Calculated properties

- MgAl₂Se₄ (space group I-42m): DFT-PBEsol long-wavelength refractive index (mean over directions) 2.399, birefringence (extraordinary less ordinary index) -0.088
- CsNa₂BN₂ (space group I4/mmm): DFT-PBEsol long-wavelength refractive index (mean over directions) 1.940, birefringence (extraordinary less ordinary index) 0.078
- Rb₅AuO₂Te (space group P4/mmm): DFT-PBEsol long-wavelength refractive index (mean over directions) 1.866
- CuGaSiSe4 (space group I-4): DFT-PBEsol long-wavelength refractive index (mean over directions) 2.989
- LuSc₃O₆ (space group R-3): DFT-PBEsol long-wavelength refractive index (mean over directions) 2.114, birefringence (extraordinary less ordinary index) -0.138
- LiMgP (space group R-3m): DFT-PBEsol long-wavelength refractive index (mean over directions) 2.624
- GaAl₅N₅As (space group R3): DFT-PBEsol long-wavelength refractive index (mean over directions) 2.473
- LiNbO3-type magnesium metasilicate: DFT-PBEsol long-wavelength refractive index (mean over directions) 1.844, birefringence (extraordinary less ordinary index) 0.006 [observed: MgSiO3 (clinoenstatite): refractive index = 1.66 (at 589 nm, single listed index); MgSiO3 (enstatite, Pbca): size of the birefringence = 0.01 (at 589 nm)]
- AlPSSe₃ (space group P1): DFT-PBEsol long-wavelength refractive index (mean over directions) 2.610
- AgMg₂GaSe₄ (space group I-42m): DFT-PBEsol long-wavelength refractive index (mean over directions) 2.550
- Ca₃S₂Se (space group P-3m1): DFT-PBEsol long-wavelength refractive index (mean over directions) 2.332, birefringence (extraordinary less ordinary index) -0.006
- chalcopyrite zinc silicon nitride, (001) biaxial strain, ε = +1.2%: DFT-PBEsol long-wavelength refractive index (mean over directions) 2.292, birefringence (extraordinary less ordinary index) -0.038 [observed: ZnSiN2 (Pna21): refractive index = 2.205 (film, at 676.4 nm, along c, TE max guided mode, assumed to be n_z)]
- MgZn₂Se₃ (space group P3m1): DFT-PBEsol long-wavelength refractive index (mean over directions) 2.544
- LuCN2F (space group Cmcm): DFT-PBEsol long-wavelength refractive index (mean over directions) 2.084
- ordered Mg₀.₅Cd₀.₅S (space group I-42d): DFT-PBEsol long-wavelength refractive index (mean over directions) 2.238, birefringence (extraordinary less ordinary index) 0.002
- LaBiO2S (space group P3m1): DFT-PBEsol long-wavelength refractive index (mean over directions) 2.717, birefringence (extraordinary less ordinary index) -0.011
- ScNiAs (space group F-43m): DFT-PBEsol long-wavelength refractive index (mean over directions) 4.176, birefringence (extraordinary less ordinary index) 0.000
- SrCaPBr (space group R3m): DFT-PBEsol long-wavelength refractive index (mean over directions) 2.409
- ordered CdIn₀.₅Al₁.₅O₄ (space group R-3m): DFT-PBEsol long-wavelength refractive index (mean over directions) 2.040, birefringence (extraordinary less ordinary index) 0.128
- MgInAlTe₄ (space group I-4): DFT-PBEsol long-wavelength refractive index (mean over directions) 2.845
- AgMg₂AlSe₄ (space group I-42m): DFT-PBEsol long-wavelength refractive index (mean over directions) 2.418, birefringence (extraordinary less ordinary index) -0.064
- Sr₂MgTe₃ (space group P-3m1): DFT-PBEsol long-wavelength refractive index (mean over directions) 2.651, birefringence (extraordinary less ordinary index) 0.010
- Ba₄MgTe₅ (space group R-3m): DFT-PBEsol long-wavelength refractive index (mean over directions) 2.630
- Sr₃S₂Se (space group P-3m1): DFT-PBEsol long-wavelength refractive index (mean over directions) 2.245, birefringence (extraordinary less ordinary index) -0.004